Computed values

When the gas-phase dissociative electron attachment e⁻ + SiF(NMe2)3 → Si(NMe2)3 + F⁻ is calculated with PBE0-D3(BJ)//ωB97X-D3(BJ) (remark: not checked against measurements), the thermochemical threshold E_th(0 K) is 3.52 eV.
We ran ωB97M-V//ωB97X-D3(BJ) on the gas-phase dissociative electron attachment e⁻ + Si(NCO)2 → Si(NCO)⁻ + NCO (remark: not checked against measurements) and found that its thermochemical threshold E_th(0 K) is 3.63 eV.
When the gas-phase dissociative electron attachment e⁻ + ZrCl3(OSiMe3) → ZrCl2(OSiMe3)⁻ + Cl is calculated with PBE0-D3(BJ)//ωB97X-D3(BJ) (remark: not checked against measurements), the thermochemical threshold E_th(0 K) is 4.12 eV.
We ran ωB97M-V//ωB97X-D3(BJ) on the gas-phase dissociative electron attachment e⁻ + Mo(NtBu)2(OH)2 → Mo(NtBu)2(OH)⁻ + OH (remark: not checked against measurements) and found that its thermochemical threshold E_th(0 K) is 2.86 eV.
We ran PBE0-D3(BJ)//ωB97X-D3(BJ) on the gas-phase dissociative ionization e⁻ + Se(NMe2)(OH) → Se(NMe2) + OH⁺ + 2 e⁻ (remark: not checked against measurements) and found that its thermochemical threshold E_th(0 K) is 15.44 eV.
We ran r2SCAN-D4//ωB97X-D3(BJ) on the gas-phase dissociative ionization e⁻ + Ni(EtCp)(OH) → Ni(EtCp)⁺ + OH + 2 e⁻ (remark: not checked against measurements; a ground state's spin is unsure) and found that its thermochemical threshold E_th(0 K) is 10.74 eV.
When the gas-phase dissociative ionization e⁻ + MePO3H2 → PO(OH)2⁺ + CH3 + 2 e⁻ (parent molecule: methylphosphonic acid) is calculated with PBE0-D3(BJ)//ωB97X-D3(BJ) (remark: not checked against measurements), the thermochemical threshold E_th(0 K) is 12.02 eV.
We ran PBE0-D3(BJ)//ωB97X-D3(BJ) on the gas-phase dissociative electron attachment e⁻ + GeH2(OMe) → GeH2 + OCH3⁻ (remark: not checked against measurements) and found that its thermochemical threshold E_th(0 K) is 1.20 eV.
We ran ωB97M-V//ωB97X-D3(BJ) on the gas-phase dissociative ionization e⁻ + GaH(NMe2)2 → Ga(NMe2)2 + H⁺ + 2 e⁻ (remark: not checked against measurements) and found that its thermochemical threshold E_th(0 K) is 16.95 eV.
We ran ωB97M-V//ωB97X-D3(BJ) on the gas-phase dissociative ionization e⁻ + AlMe3(NMe3) → AlMe2(NMe3)⁺ + CH3 + 2 e⁻ (remark: not checked against measurements) and found that its thermochemical threshold E_th(0 K) is 8.32 eV.
When the gas-phase dissociative ionization e⁻ + ReMe4 → ReMe3 + CH3⁺ + 2 e⁻ is calculated with CCSD(T)//ωB97X-D3(BJ) (remark: not checked against measurements), the thermochemical threshold E_th(0 K) is 12.46 eV.
We ran PBE0-D3(BJ)//ωB97X-D3(BJ) on the reaction Si(O)HBr(g) + e⁻ → SiOBr⁺(g) + H(g) + 2e⁻ (remark: not checked against measurements) and found that its thermochemical threshold E_th(0 K) is 12.49 eV.
We ran CCSD(T)//ωB97X-D3(BJ) on the gas-phase ion-pair formation e⁻ + GeMe2Br → GeMeBr⁺ + CH3⁻ + e⁻ (remark: not checked against measurements) and found that its thermochemical threshold E_th(0 K) is 10.38 eV.
When dissociative electron attachment to gas-phase SeO2F2 yielding SeO2F⁻ + F is calculated with CCSD(T)//ωB97X-D3(BJ) (remark: not checked against measurements), the thermochemical threshold E_th(0 K) is -0.91 eV.
When the gas-phase dissociative electron attachment e⁻ + IO2 → IO + O⁻ is calculated with ωB97M-V//ωB97X-D3(BJ) (remark: not checked against measurements; unsure, as CCSD(T) disagrees), the thermochemical threshold E_th(0 K) is 0.74 eV.
When the gas-phase ion-pair formation e⁻ + TaCl3(OEt) → TaCl3⁻ + OEt⁺ (rearranged) + e⁻ is calculated with ωB97M-V//ωB97X-D3(BJ) (remark: not checked against measurements; a ground state's spin is unsure), the thermochemical threshold E_th(0 K) is 9.42 eV.
We ran B2GP-PLYP-D3(BJ)//ωB97X-D3(BJ) on the process e⁻ + Si3Cl8 → Si(SiCl3)Cl2 + SiCl3⁻ (dissociative attachment, gas phase) (parent molecule: octachlorotrisilane) (remark: not checked against measurements) and found that its thermochemical threshold E_th(0 K) is 0.37 eV.
We ran r2SCAN-D4//ωB97X-D3(BJ) on the gas-phase dissociative electron attachment e⁻ + Mo(PhEt)(CO)2 → Mo(PhEt)(CO)⁻ + CO (PhEt: ethylbenzene) (remark: not checked against measurements) and found that its thermochemical threshold E_th(0 K) is 1.51 eV.
We ran B2GP-PLYP-D3(BJ)//ωB97X-D3(BJ) on the gas-phase dissociative electron attachment e⁻ + Te(tBu)F → Te(tBu) + F⁻ (remark: not checked against measurements) and found that its thermochemical threshold E_th(0 K) is 0.21 eV.
When the gas-phase dissociative ionization e⁻ + NiCl2(NCMe) → NiCl(NCMe)⁺ + Cl + 2 e⁻ (NCMe: acetonitrile) is calculated with PBE0-D3(BJ)//ωB97X-D3(BJ) (remark: not checked against measurements), the thermochemical threshold E_th(0 K) is 10.62 eV.
When the reaction TaF3(OH)(g) + e⁻ → TaF3⁻(g) + OH(g) is calculated with CCSD(T)//ωB97X-D3(BJ) (remark: not checked against measurements), the thermochemical threshold E_th(0 K) is 3.88 eV.
When the reaction TiF3(OH)(g) + e⁻ → TiF2(OH)(g) + F⁻(g) is calculated with PBE0-D3(BJ)//ωB97X-D3(BJ) (remark: not checked against measurements), the thermochemical threshold E_th(0 K) is 2.39 eV.
We ran ωB97M-V//ωB97X-D3(BJ) on the gas-phase dissociative ionization e⁻ + NHEt → MeCH=NH + H⁺ + 2 e⁻ (parent molecule: ethylaminyl radical) (remark: not checked against measurements) and found that its thermochemical threshold E_th(0 K) is 14.57 eV.
When dissociative electron attachment to gas-phase SiHFBrI yielding SiHFBr⁻ + I is calculated with PBE0-D3(BJ)//ωB97X-D3(BJ) (remark: not checked against measurements), the thermochemical threshold E_th(0 K) is 1.09 eV.